MgO in Fm-3m, interstitial C, charge +4, no free-carrier scattering, 1e20 defects/cm³ by HSE06 (partly with r2SCAN force constants) + T-matrix and Boltzmann transport (remark: the same calculation in r2SCAN missed its lab check on dopants that give free carriers; the defect's scattering is probably a little low) → decrease in the lattice contribution to the thermal conductivity at room temperature 39 %, defect-induced thermal resistivity at room temperature 12 m K/kW
ZnTe, B substituting for Zn, charge +1, no free-carrier scattering, 1e20 defects/cm³ by r2SCAN + T-matrix and Boltzmann transport (remark: this method missed its lab check on dopants that give free carriers; the defect's scattering is probably a little low) → decrease in the lattice contribution to the thermal conductivity at room temperature 22 %, defect-induced thermal resistivity at room temperature 15 m K/kW